Simulation summary

| Crystal | System | Method | Remark | Result |
|---|---|---|---|---|
| S diffusion along the coincidence interface of Rh(111) with bcc Ta(110) | matched at 6:5 surface cells, rotated by 19.5°, Ta strained by -0.4% and -2.4% | PBEsol | the same calculation in r2SCAN missed its lab check; an idealized interface | substitutional sulfur energy relative to the most stable sulfur state there 0.00 eV |
| S transport along the (10-13)/[1-210] symmetric tilt grain boundary in hexagonal close-packed Ru | - | r²SCAN | this method missed its lab check | substitutional sulfur energy relative to the most stable sulfur state there 0.00 eV; energy of the S–vacancy pair on the Ru lattice sites above the S ground-state configuration there 0.86 eV; E(S interstitial or interstitialcy) − E(most stable S state there) 0.11 eV |
| diffusion of sulfur in bulk iridium | - | r2SCAN+rVV10 | the same calculation in r2SCAN missed its lab check | substitutional sulfur energy relative to the most stable sulfur state there 0.00 eV; energy of the S–vacancy pair on the Ir lattice sites above the S ground-state configuration there 0.90 eV |
| S diffusion along the Σ13 (431)[-111] symmetric tilt grain boundary in fcc Cu | - | r²SCAN | this method missed its lab check | substitutional sulfur energy relative to the most stable sulfur state there 0.00 eV; energy of the S–vacancy pair on the Cu lattice sites above the S ground-state configuration there 0.16 eV; E(S interstitial or interstitialcy) − E(most stable S state there) 0.30 eV |